Calculated properties

trigonal zirconium(IV) molybdate (space group P-3m1, no. 164), scheme: MBD-FI, parts: layers
functional: HSE06+MBD-FI
E_exf (HSE06+MBD-FI): 27.7 meV/Å^2

monoclinic Cl2O2Pb2Zn (space group C2/m, no. 12), scheme: MBD-FI, parts: layers
functional: HSE06+MBD-FI (on r2SCAN+rVV10's structures)
E_exf (HSE06+MBD-FI): 16.9 meV/Å^2

tetragonal BiClO2Sn (space group I4mm, no. 107), scheme: MBD-FI, parts: layers
functional: HSE06+MBD-FI (on r2SCAN+rVV10's structures)
E_exf (HSE06+MBD-FI): 19.6 meV/Å^2

1T-platinum(IV) selenide (space group P-3m1, no. 164), scheme: MBD-FI, parts: layers
functional: HSE06+MBD-FI (on r2SCAN+rVV10's structures)
E_exf (HSE06+MBD-FI): 17.2 meV/Å^2